| Crystal | Symmetry | Case | Functional | Substitutional energy [eV] |
|---|---|---|---|---|
| Ti2Ni-type Hf₂Rh | - | Nb_Hf (6-fold site), 1 out of 16 | r2SCAN | 0.71 |
| AlCo₄Mn₃ | I4/mmm | Zn_Al, 1 out of 4 | MACE-MPA-0 (machine-learned potential) | 1.31 |
| AlCu₄La₂Sn₃ | C222 | Ga_Sn (4-fold site), 1 out of 9 | r2SCAN+SOC | 0.05 |
| BaNb₄O₆ | P4/mmm | B_O (6-fold site), 1 out of 24 | SevenNet-l3i5 (machine-learned potential) | 5.95 |